Computed values

CoPt3O6 (Cmmm) was studied in r2SCAN+U, where its magnetic moment per atom equals 0.00 μB/atom. Within r2SCAN+rVV10, CsMn2F6 (P41212) is found to have a magnetic moment per atom of 1.00 μB/atom. Within r²SCAN, Ca$_{3}$Mn$_{2}$FeGe$_{3}$ (Cmme) is found to have a magnetic moment per atom of 0.00 μB/atom. GaBO$_{3}$ (C2/c) was studied in GGA-PBE, where its magnetic moment per atom equals 0.00 μB/atom. Li$_{5}$SeS$_{2}$ (P3m1) was studied in r²SCAN, where its magnetic moment per atom equals 0.00 μB/atom. Within GGA-PBEsol, Nb$_{5}$B$_{2}$P (I4/mcm) is found to have a magnetic moment per atom of 0.00 μB/atom. Cs2TiI4Cl2 (I4/mmm) was studied in r2SCAN+rVV10, where its magnetic moment per atom equals 0.00 μB/atom. Within r²SCAN, Mg3ZrCu2 (P4/nmm) is found to have a magnetic moment per atom of 0.00 μB/atom. Within r²SCAN, Ti5Sn3Si (P63/mcm) is found to have a magnetic moment per atom of 0.00 μB/atom. EuZrSe3 (Pnma) was studied in r²SCAN (remark: the magnetic order is undecided), where its magnetic moment per atom equals 0.00 μB/atom. Within GGA-PBEsol, Co$_{3}$Sc$_{2}$F$_{15}$ (C2/m) is found to have a magnetic moment per atom of 0.11 μB/atom. MoBrF$_{2}$ (I4$_{1}$/amd) was studied in r2SCAN+U, where its magnetic moment per atom equals 0.00 μB/atom. Within HSE, Ca$_{2}$ZnWO$_{6}$ (R3) is found to have a magnetic moment per atom of 0.00 μB/atom. MgAu$_{2}$Ga (P6$_{3}$/mmc) was studied in r²SCAN, where its magnetic moment per atom equals 0.00 μB/atom. LiBF4 (I41/a) was studied in HSE, where its magnetic moment per atom equals 0.00 μB/atom. Within r²SCAN, Fe$_{7}$Co$_{4}$Si$_{5}$ (I$\bar{4}$2m) is found to have a magnetic moment per atom of 1.01 μB/atom.